DFT results

DD-RSH-CAM run on orthorhombic BeZn4SeTe4 in Imm2, no. 44 finished: theoretical smallest direct gap = 2.672 eV
GGA-PBEsol run on tetragonal LaRu2SiGeN in I4mm, no. 107 finished: density of states within about 0.4 eV of the Fermi level = 0.476 states/eV per atom, highest zone-centre vibration of the computed cell = 909.1 cm⁻¹
r²SCAN run on tetragonal Hf2WAg in P4/mmm, no. 123 finished: density of states within about 0.2 eV of the Fermi level = 0.745 states/eV per atom, mean Fermi velocity = 4.287 10⁵ m/s, Drude plasma energy (mean over directions) = 4.703 eV, Drude plasma energy (in the basal plane) = 4.667 eV, Drude plasma energy (along c) = 4.775 eV, resistivity times mean free path, ρλ (mean over directions) = 11.21 10⁻¹⁶ Ω m²
GGA-PBEsol run on CrB-type YSi in Cmcm, no. 63, +1.5% (100) biaxial strain (remark: without LO-TO splitting) finished: top optical phonon = 330 cm⁻¹
HSE run on PbSnSSe in P21/m finished: theoretical band gap = 0.9 eV
HSE run on tetragonal Ti4NiAu in P4/mmm, no. 123 finished: volume = 16 Å³ per atom
HISS run on Ba2TaSnO6 in P4/mmm, +0.75% uniaxial strain along [110] finished: theoretical band gap = 0.0 eV
r²SCAN run on YHfRu2 in P4/mmm finished: volume = 18 Å³ per atom
LC-ωPBE run on monoclinic Cd2Hg2ZnSe5 in Cm, no. 8, -1.5% (001) biaxial strain finished: volume = 26 Å³ per atom
r²SCAN run on monoclinic Li2SiS3 in Cc, no. 9 finished: static permittivity = 7
rVV10 run on orthorhombic H2HgNCl in Pmma, no. 51, uniaxial [010] strain of +0.5% finished: energy relative to the unstrained cell = 0.024 meV/atom, uniaxial stress, positive in tension = 0.102 GPa
GW (G0W0 from r²SCAN) run on cubic Mg3ZnO4 in Pm-3m, no. 221, uniaxial [111] strain of -3% finished: theoretical band gap = 5.0 eV